Computed values

## AlN (aluminum nitride), S incorporated on the N sublattice complexed with a N vacancy defect, charge +1, spin 1/2, about C1 symmetry, nucleus: Al with 3 N at 1.87 to 1.89 Å, 3.12 Å from the atom with the most spin
HSE results
²⁷Al nuclear quadrupole coupling constant (NQCC): 11.0 MHz
asymmetry parameter of the electric-field-gradient (EFG) tensor: 0.40
N↑ − N↓ in the atom's Voronoi cell: 0.154 electrons
atomic s spin population ρs (PAW sphere): 0.017 electrons
spin-up minus spin-down p occupation in the atom's PAW sphere: 0.031 electrons
d-projected spin magnetization within the atom's PAW sphere: 0.006 electrons

## alpha-alumina, C incorporated on the O sublattice complexed with Zn incorporated on the Al sublattice, charge 0, spin 1/2, about C1 symmetry, nucleus: Al with 6 O at 1.83 to 1.98 Å, 2.89 Å from the atom with the most spin
HSE results
remark: this charge is never the stable one; the sign means little, as η is near 1
²⁷Al nuclear quadrupole coupling constant (NQCC): 3.70 MHz
asymmetry parameter of the electric-field-gradient (EFG) tensor: 0.98